{"compound": "Si(110):H (1 H per top Si)", "system": "etch step (*Si)(*SiH)2SiCl + HCl(g) → (*Si)(*SiH)SiCl2 + *SiH2 (HCl breaking the Si-Si chain bond), 1.25 nm² cell", "method": "RPBE//r²SCAN+rVV10", "remark": "not checked against measurements", "adsorption energy ΔE_ads of the unreacted species (more negative = more strongly bound) [eV]": 0.01, "energy change on forming the product from the separated reactants [eV]": 1.52}
{"compound": "SiO2(101) surface (α-cristobalite) bearing 4.9 OH/nm² as single silanols", "system": "reaction O-Hf(OMe)3* + H → O-Hf(OMe)2* + MeOH (ligand's removal by a hydrogen atom; following O-H* + Hf(OMe)4 → O-Hf(OMe)3* + MeOH; the grafted Hf is bonded to one O and one OH of the surface), 1.63 nm² cell", "method": "ωB97M-V//r²SCAN+rVV10", "remark": "not checked against measurements", "E_ads of the unreacted molecule (negative = bound) [eV]": 0.08, "reaction energy from separated reactants to separated products [eV]": 0.79, "reaction energy ΔE, separated reactants → adsorbed products (before desorption) [eV]": 0.07, "desorption energy of the gas-phase product [eV]": 0.72}